Simulation summary

Compound, Symmetry, Method, a-axis resistivity at 300 K [μΩ cm], b-axis resistivity at 300 K [μΩ cm], Resistivity ρ_c at T = 300 K [μΩ cm]
orthorhombic PtHo, Pnma, DFT-r2SCAN, 19, 16, 30